Calculated properties

Calculations on the substitutional-interstitial Ti-B pair (Ti on the Cu site) in Cu (Fm3̄m) (108-site supercell, 4.09 Å apart, sharing 1 host neighbour, B beside 6 Cu) with PBEsol on rescaled r²SCAN geometries (remark: not checked against measurements; the lone B has another site of nearly the same energy) yield a binding energy (positive for attraction) of -0.023 eV.